Calculations on the Al_Ti substitutional defect at the Σ5 (310)[001] STGB in B1-type TiN (segregation site: most compressed Ti, boundary area per solute atom = 0.57 nm²) with DFT (r2SCAN) (remark: not checked against measurements) yield an energy change on moving the solute from a substitutional site in bulk TiN to the segregation site of -0.04 eV.